{"compound": "Mg2Rh3Ga", "space_group": "Cmmm", "method": "DFT (r2SCAN)", "PDOS(E_F) of rhodium 4d orbitals per eV per atom of Rh": 0.45, "PDOS(E_F) of gallium 4s orbitals per eV per atom of Ga": 0.028, "PDOS(E_F) of gallium 4p orbitals per eV per atom of Ga": 0.25}
{"compound": "Ca₂Mg₃Ag₂", "space_group": "C2/m", "method": "DFT (r2SCAN)", "PDOS(E_F) of calcium 3d orbitals per eV per atom of Ca": 0.52, "PDOS(E_F) of silver 4d orbitals per eV per atom of Ag": 0.022}
{"compound": "Hf₂Co₇", "space_group": "Fmmm", "method": "DFT (r2SCAN)", "PDOS(E_F) of hafnium 5d orbitals per eV per atom of Hf": 0.50, "PDOS(E_F) of cobalt 3d orbitals per eV per atom of Co": 0.94}
{"compound": "LaCo₂Ge₂", "space_group": "I4/mmm", "method": "DFT (r2SCAN)", "PDOS(E_F) of lanthanum 5d orbitals per eV per atom of La": 0.72, "PDOS(E_F) of lanthanum 4f orbitals per eV per atom of La": 0.076, "PDOS(E_F) of cobalt 3d orbitals per eV per atom of Co": 0.80, "PDOS(E_F) of germanium 4s orbitals per eV per atom of Ge": 0.028, "PDOS(E_F) of germanium 4p orbitals per eV per atom of Ge": 0.27}
{"compound": "MnFeZnGa", "space_group": "I4̄m2", "method": "DFT (r2SCAN)", "PDOS(E_F) of manganese 3d orbitals per eV per atom of Mn": 0.36, "PDOS(E_F) of iron 3d orbitals per eV per atom of Fe": 0.64, "PDOS(E_F) of zinc 3d orbitals per eV per atom of Zn": 0.011, "PDOS(E_F) of gallium 4s orbitals per eV per atom of Ga": 0.027, "PDOS(E_F) of gallium 4p orbitals per eV per atom of Ga": 0.23}
{"compound": "ScAu", "space_group": "Pnma", "method": "DFT (r2SCAN)", "PDOS(E_F) of scandium 3d orbitals per eV per atom of Sc": 1.11, "PDOS(E_F) of gold 5d orbitals per eV per atom of Au": 0.056}
{"compound": "ErZnGa", "space_group": "P6₃mc", "method": "DFT (r2SCAN)", "PDOS(E_F) of erbium 5d orbitals per eV per atom of Er": 0.22, "PDOS(E_F) of zinc 3d orbitals per eV per atom of Zn": 0.007, "PDOS(E_F) of gallium 4s orbitals per eV per atom of Ga": 0.002, "PDOS(E_F) of gallium 4p orbitals per eV per atom of Ga": 0.092}
{"compound": "Nb4SbS8", "space_group": "P63/mmc", "method": "DFT (r2SCAN)", "PDOS(E_F) of niobium 4d orbitals per eV per atom of Nb": 0.73, "PDOS(E_F) of antimony 5s orbitals per eV per atom of Sb": 0.010, "PDOS(E_F) of antimony 5p orbitals per eV per atom of Sb": 0.13, "PDOS(E_F) of sulfur 3p orbitals per eV per atom of S": 0.078}
{"compound": "Ba₂Ag₃ZnAl₄", "space_group": "P4̄m2", "method": "DFT (r2SCAN)", "PDOS(E_F) of barium 5d orbitals per eV per atom of Ba": 0.84, "PDOS(E_F) of silver 4d orbitals per eV per atom of Ag": 0.073, "PDOS(E_F) of zinc 3d orbitals per eV per atom of Zn": 0.016, "PDOS(E_F) of aluminum 3p orbitals per eV per atom of Al": 0.88}
{"compound": "La₆As₃TeSe₂", "space_group": "C2/m", "method": "r2SCAN+rVV10", "PDOS(E_F) of lanthanum 5d orbitals per eV per atom of La": 0.61, "PDOS(E_F) of lanthanum 4f orbitals per eV per atom of La": 0.10, "PDOS(E_F) of arsenic 4s orbitals per eV per atom of As": 0.002, "PDOS(E_F) of arsenic 4p orbitals per eV per atom of As": 0.064, "PDOS(E_F) of tellurium 5s orbitals per eV per atom of Te": 0.002, "PDOS(E_F) of tellurium 5p orbitals per eV per atom of Te": 0.069}
{"compound": "Cu₃Ag", "space_group": "Pmmm", "method": "DFT (r2SCAN)", "PDOS(E_F) of copper 3d orbitals per eV per atom of Cu": 0.092, "PDOS(E_F) of silver 4d orbitals per eV per atom of Ag": 0.049}
{"compound": "YCoAl", "space_group": "P6̄2m", "method": "DFT (r2SCAN)", "PDOS(E_F) of yttrium 4d orbitals per eV per atom of Y": 0.54, "PDOS(E_F) of cobalt 3d orbitals per eV per atom of Co": 0.71, "PDOS(E_F) of aluminum 3p orbitals per eV per atom of Al": 0.44}
{"compound": "Na3InU3Se8", "space_group": "R-3m", "method": "r2SCAN+rVV10", "PDOS(E_F) of indium 5s orbitals per eV per atom of In": 0.28, "PDOS(E_F) of indium 5p orbitals per eV per atom of In": 0.007, "PDOS(E_F) of uranium 6d orbitals per eV per atom of U": 0.22, "PDOS(E_F) of uranium 5f orbitals per eV per atom of U": 0.75, "PDOS(E_F) of selenium 4p orbitals per eV per atom of Se": 0.069}
{"compound": "Ti₂AuGa₂", "space_group": "P4/mbm", "method": "DFT (r2SCAN)", "PDOS(E_F) of titanium 3d orbitals per eV per atom of Ti": 0.79, "PDOS(E_F) of gold 5d orbitals per eV per atom of Au": 0.092, "PDOS(E_F) of gallium 4s orbitals per eV per atom of Ga": 0.009, "PDOS(E_F) of gallium 4p orbitals per eV per atom of Ga": 0.11}
{"compound": "Ti₂MnIr", "space_group": "P4/mmm", "method": "DFT (r2SCAN)", "PDOS(E_F) of titanium 3d orbitals per eV per atom of Ti": 0.14, "PDOS(E_F) of manganese 3d orbitals per eV per atom of Mn": 0.099, "PDOS(E_F) of iridium 5d orbitals per eV per atom of Ir": 0.070}
{"compound": "LaMgGaGe2", "space_group": "P3m1", "method": "DFT (r2SCAN)", "PDOS(E_F) of lanthanum 5d orbitals per eV per atom of La": 0.035, "PDOS(E_F) of lanthanum 4f orbitals per eV per atom of La": 0.015, "PDOS(E_F) of gallium 4s orbitals per eV per atom of Ga": 0.015, "PDOS(E_F) of gallium 4p orbitals per eV per atom of Ga": 0.010, "PDOS(E_F) of germanium 4s orbitals per eV per atom of Ge": 0.004, "PDOS(E_F) of germanium 4p orbitals per eV per atom of Ge": 0.034}
{"compound": "LaMnNi2", "space_group": "R-3m", "method": "DFT (r2SCAN)", "PDOS(E_F) of lanthanum 5d orbitals per eV per atom of La": 0.62, "PDOS(E_F) of lanthanum 4f orbitals per eV per atom of La": 0.053, "PDOS(E_F) of manganese 3d orbitals per eV per atom of Mn": 0.37, "PDOS(E_F) of nickel 3d orbitals per eV per atom of Ni": 0.34}
{"compound": "TiV₂Pd", "space_group": "Ama2", "method": "DFT (r2SCAN)", "PDOS(E_F) of titanium 3d orbitals per eV per atom of Ti": 0.78, "PDOS(E_F) of vanadium 3d orbitals per eV per atom of V": 0.98, "PDOS(E_F) of palladium 4d orbitals per eV per atom of Pd": 0.25}
{"compound": "Ag6RuCl12", "space_group": "R-3", "method": "r2SCAN+rVV10", "PDOS(E_F) of silver 4d orbitals per eV per atom of Ag": 0.33, "PDOS(E_F) of ruthenium 4d orbitals per eV per atom of Ru": 1.00, "PDOS(E_F) of chlorine 3p orbitals per eV per atom of Cl": 0.26}
{"compound": "Sr₂MgAu₃Ga₄", "space_group": "P4̄m2", "method": "DFT (r2SCAN)", "PDOS(E_F) of strontium 4d orbitals per eV per atom of Sr": 0.52, "PDOS(E_F) of gold 5d orbitals per eV per atom of Au": 0.11, "PDOS(E_F) of gallium 4s orbitals per eV per atom of Ga": 0.055, "PDOS(E_F) of gallium 4p orbitals per eV per atom of Ga": 0.65}
{"compound": "La₆MgZn₃", "space_group": "P2₁/m", "method": "DFT (r2SCAN)", "PDOS(E_F) of lanthanum 5d orbitals per eV per atom of La": 1.16, "PDOS(E_F) of lanthanum 4f orbitals per eV per atom of La": 0.12, "PDOS(E_F) of zinc 3d orbitals per eV per atom of Zn": 0.016}
{"compound": "NdCo₂As₂", "space_group": "I4/mmm", "method": "DFT (r2SCAN)", "PDOS(E_F) of neodymium 5d orbitals per eV per atom of Nd": 0.36, "PDOS(E_F) of cobalt 3d orbitals per eV per atom of Co": 0.51, "PDOS(E_F) of arsenic 4s orbitals per eV per atom of As": 0.027, "PDOS(E_F) of arsenic 4p orbitals per eV per atom of As": 0.18}
{"compound": "Cm2SiI2", "space_group": "P-3m1", "method": "r2SCAN+rVV10", "Cm 6d partial density of states at the Fermi level per eV per Cm atom": 0.16, "Cm 5f partial density of states at the Fermi level per eV per Cm atom": 0.010, "PDOS(E_F) of silicon 3p orbitals per eV per atom of Si": 0.15, "PDOS(E_F) of iodine 5p orbitals per eV per atom of I": 0.040}
{"compound": "rock-salt PuSb", "method": "r2SCAN+rVV10", "PDOS(E_F) of plutonium 6d orbitals per eV per atom of Pu": 0.12, "PDOS(E_F) of plutonium 5f orbitals per eV per atom of Pu": 0.39, "PDOS(E_F) of antimony 5s orbitals per eV per atom of Sb": 0.001, "PDOS(E_F) of antimony 5p orbitals per eV per atom of Sb": 0.043}
{"compound": "SrZnGa₂Si", "space_group": "Imm2", "method": "DFT (r2SCAN)", "PDOS(E_F) of strontium 4d orbitals per eV per atom of Sr": 0.15, "PDOS(E_F) of zinc 3d orbitals per eV per atom of Zn": 0.009, "PDOS(E_F) of gallium 4s orbitals per eV per atom of Ga": 0.052, "PDOS(E_F) of gallium 4p orbitals per eV per atom of Ga": 0.19, "PDOS(E_F) of silicon 3p orbitals per eV per atom of Si": 0.21}
{"compound": "ZrTaAu", "space_group": "P4/nmm", "method": "DFT (r2SCAN)", "PDOS(E_F) of zirconium 4d orbitals per eV per atom of Zr": 0.90, "PDOS(E_F) of tantalum 5d orbitals per eV per atom of Ta": 0.94, "PDOS(E_F) of gold 5d orbitals per eV per atom of Au": 0.076}
{"compound": "TaNiRhIr", "space_group": "Pmmm", "method": "DFT (r2SCAN)", "PDOS(E_F) of tantalum 5d orbitals per eV per atom of Ta": 0.13, "PDOS(E_F) of nickel 3d orbitals per eV per atom of Ni": 0.47, "PDOS(E_F) of rhodium 4d orbitals per eV per atom of Rh": 0.37, "PDOS(E_F) of iridium 5d orbitals per eV per atom of Ir": 0.36}
{"compound": "SrTa₃Se₆", "space_group": "P6₃/mcm", "method": "r2SCAN+rVV10", "PDOS(E_F) of strontium 4d orbitals per eV per atom of Sr": 0.12, "PDOS(E_F) of tantalum 5d orbitals per eV per atom of Ta": 0.95, "PDOS(E_F) of selenium 4p orbitals per eV per atom of Se": 0.089}
{"compound": "SrInGe", "space_group": "Pnma", "method": "DFT (r2SCAN)", "PDOS(E_F) of strontium 4d orbitals per eV per atom of Sr": 0.20, "PDOS(E_F) of indium 5s orbitals per eV per atom of In": 0.10, "PDOS(E_F) of indium 5p orbitals per eV per atom of In": 0.17, "PDOS(E_F) of germanium 4s orbitals per eV per atom of Ge": 0.052, "PDOS(E_F) of germanium 4p orbitals per eV per atom of Ge": 0.22}
{"compound": "Sr₂CaSi₆", "space_group": "P6/mmm", "method": "DFT (r2SCAN)", "PDOS(E_F) of strontium 4d orbitals per eV per atom of Sr": 0.44, "PDOS(E_F) of calcium 3d orbitals per eV per atom of Ca": 0.38, "PDOS(E_F) of silicon 3p orbitals per eV per atom of Si": 0.35}
{"compound": "FeNi₃", "space_group": "Cmmm", "method": "DFT (r2SCAN)", "PDOS(E_F) of iron 3d orbitals per eV per atom of Fe": 0.54, "PDOS(E_F) of nickel 3d orbitals per eV per atom of Ni": 0.74}
{"compound": "CaYRhAg", "space_group": "P4mm", "method": "DFT (r2SCAN)", "PDOS(E_F) of calcium 3d orbitals per eV per atom of Ca": 0.39, "PDOS(E_F) of yttrium 4d orbitals per eV per atom of Y": 0.66, "PDOS(E_F) of rhodium 4d orbitals per eV per atom of Rh": 0.53, "PDOS(E_F) of silver 4d orbitals per eV per atom of Ag": 0.036}